harmonic transition-state theory on r2SCAN+rVV10//rev-vdW-DF2 gives CHNH(a) → CH(a) + NH(a), Al3Sc(111), Al/Sc termination (remark: the same calculation in rev-vdW-DF2 missed its lab check on barriers) a log10 of the forward rate constant in s⁻¹ (200 °C) of 6.1, a log10 of the forward rate constant in s⁻¹ (300 °C) of 7.3, a log10 of the forward rate constant in s⁻¹ (400 °C) of 8.2 and a log10 of the backward rate constant in s⁻¹ (300 °C, per site at unit coverages) of -2.0.
harmonic transition-state theory on RPBE//rev-vdW-DF2 predicts that C2H4(a) → CH2CH(a) + H(a) on the Cu(111) facet (remark: the reactant is unbound in this method, so this means little) has a log10 of the forward rate constant in s⁻¹ (200 °C) of -2.3, a log10 of the forward rate constant in s⁻¹ (300 °C) of 0.3 and a log10 of the forward rate constant in s⁻¹ (400 °C) of 2.2.
harmonic transition-state theory on rev-vdW-DF2 predicts that the reaction Ni(tmeda)Cl2* → NiCl2* + tmeda* on Al/Ni-terminated NiAl(110) (tmeda: tetramethylethylenediamine) (remark: this method missed its lab check on barriers; the path may rise further; only an estimate, as no saddle converged) has a log10 of the forward rate constant in s⁻¹ (200 °C) of 8.7, a log10 of the forward rate constant in s⁻¹ (300 °C) of 9.5, a log10 of the forward rate constant in s⁻¹ (400 °C) of 10.0, a log10 of the backward rate constant in s⁻¹ (300 °C, per site at unit coverages) of 2.0 and a log10 of the reaction probability per collision from the gas (300 °C) of 0.0.
harmonic transition-state theory on optB88-vdW//rev-vdW-DF2 predicts that the reaction RuF* + H* → Ru* + HF* on Ru/Si-terminated CsCl-type RuSi(110) (remark: the same calculation in rev-vdW-DF2 missed its lab check on barriers; the saddle is only one stage's, and another may be higher; DFT didn't follow the whole path) has a log10 of the forward rate constant in s⁻¹ (200 °C, per site at unit coverages) of 2.5, a log10 of the forward rate constant in s⁻¹ (300 °C, per site at unit coverages) of 4.6, a log10 of the forward rate constant in s⁻¹ (400 °C, per site at unit coverages) of 6.1 and a log10 of the backward rate constant in s⁻¹ (300 °C, per site at unit coverages) of 12.4.
harmonic transition-state theory on rev-vdW-DF2 gives Al(CH2CHCH2)I(a) → AlI(a) + CH2CHCH2(a), IrAl(110), Al/Ir termination (remark: this method missed its lab check on barriers) a log10 of the forward rate constant in s⁻¹ (200 °C) of 9.0, a log10 of the forward rate constant in s⁻¹ (300 °C) of 9.7, a log10 of the forward rate constant in s⁻¹ (400 °C) of 10.1 and a log10 of the backward rate constant in s⁻¹ (300 °C, per site at unit coverages) of 5.9.
harmonic transition-state theory on rev-vdW-DF2 predicts that the reaction SiCl2I2* → SiClI2* + Cl* on Si-terminated TiSi(210) (axes b < c < a) (remark: this method missed its lab check on barriers; an adsorbate has partly split; it probably has a faster way to split; no saddle was found on the path) has a log10 of the forward rate constant in s⁻¹ (200 °C) of 11.6, a log10 of the forward rate constant in s⁻¹ (300 °C) of 12.0 and a log10 of the forward rate constant in s⁻¹ (400 °C) of 12.3.
harmonic transition-state theory on RPBE//rev-vdW-DF2 predicts that H–I bond cleavage in adsorbed HI, leaving H* and I*, on NbSi2(10-12) with Si termination (remark: the surface itself rearranges) has a log10 of the forward rate constant in s⁻¹ (200 °C) of 11.3, a log10 of the forward rate constant in s⁻¹ (300 °C) of 11.6, a log10 of the forward rate constant in s⁻¹ (400 °C) of 11.8, a log10 of the backward rate constant in s⁻¹ (300 °C, per site at unit coverages) of -1.8 and a log10 of the reaction probability per collision from the gas (300 °C) of -4.4.
harmonic transition-state theory on r2SCAN+rVV10//rev-vdW-DF2 predicts that the reaction Rh(C2H5)(CO)2* → Rh(C2H4)(CO)2* + H* on Al/Rh-terminated RhAl(110) (remark: the same calculation in rev-vdW-DF2 missed its lab check on barriers; the barrier may be too low, as DFT didn't follow the whole path) has a log10 of the forward rate constant in s⁻¹ (200 °C) of 10.2, a log10 of the forward rate constant in s⁻¹ (300 °C) of 10.6, a log10 of the forward rate constant in s⁻¹ (400 °C) of 10.9 and a log10 of the backward rate constant in s⁻¹ (300 °C, per site at unit coverages) of 3.9.
harmonic transition-state theory on rev-vdW-DF2 predicts that the reaction CHCHC(CHC)CHC* + O* → CCHC(CHC)CHC* + OH* on the Ni(111) surface (remark: this method missed its lab check on barriers) has a log10 of the forward rate constant in s⁻¹ (200 °C, per site at unit coverages) of 0.4, a log10 of the forward rate constant in s⁻¹ (300 °C, per site at unit coverages) of 2.7, a log10 of the forward rate constant in s⁻¹ (400 °C, per site at unit coverages) of 4.3 and a log10 of the backward rate constant in s⁻¹ (300 °C, per site at unit coverages) of 4.3.
harmonic transition-state theory on RPBE//rev-vdW-DF2 predicts that the reaction SiH2Cl2* → SiHCl2* + H* on Si/Ti-terminated Ti5Si3(0001) (remark: its magnetic state may differ from rev-vdW-DF2's; the program warned about an electronic state; the saddle has no imaginary mode on a rigid slab; it probably has a faster way to split) has a log10 of the forward rate constant in s⁻¹ (200 °C) of 8.5, a log10 of the forward rate constant in s⁻¹ (300 °C) of 9.3 and a log10 of the forward rate constant in s⁻¹ (400 °C) of 9.8.
harmonic transition-state theory on RPBE//rev-vdW-DF2 gives the reaction cyclo[CH(SiH2)CHCHCHCH]* → cyclo[CH(SiH)CHCHCHCH]* + H* on Si-terminated C49-TiSi2(021) (axes a < c < b) (remark: the saddle has no imaginary mode on a rigid slab; the surface itself rearranges; the barrier may be too low, as DFT didn't follow the whole path) a log10 of the forward rate constant in s⁻¹ (200 °C) of 7.8, a log10 of the forward rate constant in s⁻¹ (300 °C) of 8.7, a log10 of the forward rate constant in s⁻¹ (400 °C) of 9.4 and a log10 of the backward rate constant in s⁻¹ (300 °C, per site at unit coverages) of 2.4.
harmonic transition-state theory on r2SCAN+rVV10//rev-vdW-DF2 gives the dissociation step cyclo[CH2CHCHCHCHCH]_ads → C6H6_ads + H_ads on the Mo(321) slab (remark: the same calculation in rev-vdW-DF2 missed its lab check on barriers) a log10 of the forward rate constant in s⁻¹ (200 °C) of 11.9, a log10 of the forward rate constant in s⁻¹ (300 °C) of 12.2, a log10 of the forward rate constant in s⁻¹ (400 °C) of 12.4 and a log10 of the backward rate constant in s⁻¹ (300 °C, per site at unit coverages) of 3.7.